Calculated properties

Within HSE06, Cu2Hf3Rh4Zr3 [I4/mmm] is found to have an electronic density of states near the Fermi level (within about 0.4 eV) of 0.584 states/eV per atom and a highest Γ-point phonon frequency of the simulation cell of 194.0 cm^-1.

InTa3 [P4/mmm] was studied in HSE06, where its lowest zone-center optical phonon frequency (negative if imaginary) equals 113.4 cm^-1.

Within LAK, Ga2Al2N3P [P3m1] is found to have a calculated band gap of 0.00 eV.

Within PBEsol, double perovskite CaF6He2Zr is found to have a low-frequency dielectric constant of 5.9.

O4SiTi [P63mc] was studied in SCAN (remark: doubtful), where its directionally averaged hole effective mass (harmonic mean) equals 1.780 m₀.

Within mBEEF, Ca4OPSb [I4mm] is found to have a ΔH_f of -1.79 eV atom⁻¹.

Within MACE-MPA-0 (machine-learned potential), Al3GaP4 [Amm2] is found to have an energy of mixing ΔE_mix (reference states: AlP and GaP, both in space group P42/mnm) of -0.155 meV/atom.

Within LAK, Rb2CaCl2I2 [I4/mmm] is found to have a directionally averaged hole effective mass (harmonic mean) of 1.330 m₀.

Within r2SCAN+SOC, S3SbY4 [I4/mmm] is found to have a V/N of 23.5 A^3/atom.

Within PBEsol, Br6Ra2Sr [P-62m] is found to have a θ_D^el of 163.1 K.

Sr2AuP [R-3m] was studied in PET-MAD-S 1.6 (machine-learned potential), where its compression modulus equals 40 GPa.

Mo3S7SnTe [P3m1] (+1% uniaxial strain along [1-100]) was studied in PBEsol, where its calculated band gap equals 0.00 eV.

Within PBEsol, AlAu4 [Cmmm] is found to have a ΔH_f of -0.18 eV atom⁻¹.

AgZn2Zr3 [P4/mmm] (+1.6% biaxial strain in the (001) plane) was studied in r2SCAN+rVV10, where its electronic density of states near the Fermi level (within about 0.2 eV) equals 0.676 states/eV per atom, its strain energy E_s equals 2.582 meV/atom and its avg. in-plane stress (+ = tension) equals 1.226 GPa.

Within WC, TaMnRu2 [P4/mmm] is found to have a calculated band gap of 0.00 eV.

Within PBEsol, AsB4P3 [Cm] is found to have a V/N of 12.0 A^3/atom.